{"compound": "oxygen vacancy with 2 incorporated hydrogen atoms near the interface of amorphous HfO2 on amorphous SiO2", "system": "a-HfO2 side of interface 1, d = 1.2 Å", "method": "HSE06", "remark": "one site in one model; shallow levels aren't counted; the passivant doesn't stay bonded at the defect", "energetically favored charge state with the Fermi level at the top of the valence band of amorphous HfO2 [e]": 4, "stable defect charge for the Fermi level at the bottom of the conduction band of amorphous HfO2 [e]": 0.00}